DFT results

CH3CNCH3 on the mixed nickel/silicon-terminated NiSi (111) surface / rev-vdW-DF2 / q_ads (Bader): -0.96 e / Δφ on adsorption at 1.16 nm² per adsorbate: -0.97 eV / highest unscaled harmonic adsorbate frequency ω_max: 3028 1/cm
bare W(110) facet, reaction Cl* + H* → HCl (ligand's removal by adsorbed hydrogen; following HCl → Cl* + H*), 1.13 nm² supercell / r²SCAN+rVV10 / TS distance between the H and Cl atoms that become bonded: 1.31 Å / TS bond length r(H–W), shortest of 3 bonds broken in the reaction: 3.11 Å / TS bond length r(H–W), longest of 3 bonds broken in the reaction: 4.63 Å / TS bond length r(Cl–W), shortest of 3 bonds broken in the reaction: 2.71 Å / TS bond length r(Cl–W), longest of 3 bonds broken in the reaction: 3.94 Å / lower limit of the transition-state imaginary frequency: 314 1/cm
2H-WS2 (P63/mmc), Ni on W's site / HSE06 / nearest-neighbour Ni–S distance, charge state 0: 2.19 Å / Δr(Ni) from the lattice site, q = 0: 0.56 Å / nearest-neighbour Ni–S distance, charge state -1: 2.37 Å / Δr(Ni) from the lattice site, q = -1: 0.04 Å / nearest-neighbour Ni–S distance, charge state -2: 2.26 Å / Δr(Ni) from the lattice site, q = -2: 0.44 Å
gas-phase DI channel e⁻ + HCN → 2e⁻ + CH⁺ + N, parent molecule: hydrogen cyanide / PBE0-D3(BJ)//ωB97X-D3(BJ) / thermodynamic threshold (T = 0 K): 20.60 eV
bare Ru(0001) facet, reaction MoCl4* → MoCl3* + Cl* (further dissociation; following MoCl5 → MoCl4* + Cl*; the grafted Mo is bonded to one Ru of the surface), 1.01 nm² supercell / r²SCAN+rVV10 / d(Mo–Cl) at the TS (bond cleaved): 2.95 Å / lower limit of the transition-state imaginary frequency: 103 1/cm
amorphous multicomponent oxide with In, Ga and Zn cations in a mole ratio of 2:1:1, O atom (neighbours Ga at 1.84 Å (which has 4 O), Zn at 2.19 Å (4 O), In at 2.26 Å (5 O), In at 2.35 Å (5 O); 2.91 Å from the defect) at an O vacancy (charge 0; the missing O was bonded to 2 In, 1 Ga and 1 Zn; nearest metals Ga at 1.7 Å, In at 2.0 Å, In at 2.2 Å, Zn at 2.2 Å and Zn at 3.1 Å), spectral broadening 1 eV, measured ZnO peak used as the energy calibration standard / LAK with a full core hole on r²SCAN geometries (remark: not checked against measurements; a learned potential made the glass; it may ionize in a larger cell) / O K-edge absorption cross section at the 1st of 3 peaks: 0.87 Mb / oxygen K-edge photoabsorption cross section at peak 2 of 3: 1.09 Mb / O K-edge absorption cross section at the 3rd of 3 peaks: 0.69 Mb
aqueous conversion of [Fe(C4H4O6)(H2O)3] (octahedral, quintet, ligand bound by 1 alcohol OH and 2 carboxyl O, protonated at alcohol O and coordinated alcohol O) to [Fe(C4H4O6)(H2O)4] (octahedral, quintet, ligand bound by 2 carboxyl O, protonated at alcohol O ×2), balanced by liquid water; ligand, in any protonation state: L-tartrate / PBE0-D3(BJ)/SMD//B3LYP-D4 with no outer waters (remark: not checked against measurements) / standard free energy change ΔG° at 25 °C: 9.6 kJ mol⁻¹
amorphous form of Ga2O3, Ga atom (neighbours O at 1.84, 1.84, 1.86 and 1.90 Å; nearest metal Ga at 3.16 Å; 4.13 Å from the defect) at an O vacancy (charge +1; the missing O was bonded to 4 Ga; nearest metals Ga at 1.7 Å, Ga at 2.1 Å, Ga at 2.2 Å, Ga at 2.3 Å and Ga at 3.3 Å) / LAK on r²SCAN geometries (remark: not checked against measurements; a learned potential made the glass; the isotropic part lacks core polarization; this form is never the stable one in HSE06) / ⁶⁹Ga isotropic hyperfine coupling constant: 106 MHz / principal ⁶⁹Ga hyperfine coupling constant of smallest magnitude: 102 MHz / intermediate-magnitude ⁶⁹Ga A-tensor principal component: 102 MHz / ⁶⁹Ga hyperfine coupling A_zz (largest-magnitude principal value): 114 MHz
one added water molecule (whole or as two hydroxyls) in amorphous Ga-Zn oxide (Ga:Zn = 1:5), at a site beside a void where it rests at charge 0 as two hydroxyls, with O bonded to Ga at 1.89 Å, Zn at 1.98 Å, and O bonded to Zn at 1.95 Å, Zn at 2.02 Å, Zn at 2.11 Å / DD-PBE0 (remark: a learned potential made the glass; not checked against measurements, and a related check on crystals missed; one site in one model) / E_2OH − E_molecule: -1.48 eV
aqueous Ga(OH)2(H2O)-OGa(OH)2(H2O) + HF reaction (Ga–O cleavage, Ga2O3 cluster model), with 3 extra explicit water molecules and 1 M etchant, route where the new group first attaches to the metal / LC-ωPBE-D3(BJ)/SMD//B3LYP-D4 (remark: this method missed its lab check; the change with temperature is unreliable; the metal has fewer neighbors than in many solids, so may react far more easily than its film; the metal may hold too few waters; ωB97M-V's barriers on metals are below measured ones; forms with a further bridge, which can be much lower, were left out) / log10(k_Eyring/s⁻¹) per bond at 80 °C with 1 mol/L etchant: 7.3
α-cristobalite SiO2(101) with 4.9 Q³ silanols/nm², O atom (in C3H9OSi; bonded to C and Si; accepting an H bond from O) of the adsorbed product of the step O-SiMe3* + H2O2 → O-SiMe2(OMe)* + H2O (earlier: SiMe3(NMe2) binds at O-H and loses NMe2 as HNMe2), θ = 0.61 nm⁻² / r²SCAN ΔSCF on r²SCAN+rVV10 geometries (remark: not checked against measurements; the product may have lower forms) / O 1s core-level shift with respect to O bound to H and another O in gaseous H2O2: -2.68 eV / initial-state part of the O 1s shift (relative to O bonded to H and O in gaseous H2O2): -0.90 eV / final-state (screening) part of the O 1s shift (relative to O bonded to H and O in gaseous H2O2): -1.78 eV
third activated complex of the reaction in which an aqueous HF2⁻ ion breaks the tungsten–oxygen bond of the WO3 model compound WO2(OH)-OWO2OH, 3 further explicit waters, etchant at 1 mol/L, a path on which the metal first binds the new group; at this point: W-O breaks / ωB97M-V/SMD//B3LYP-D4 / W-O WBO (bond to leaving group): 0.05 / intrinsic atomic orbital partial charge on the central tungsten atom: 2.16 e / intrinsic atomic orbital (IAO) charge of the departing oxygen: -0.81 e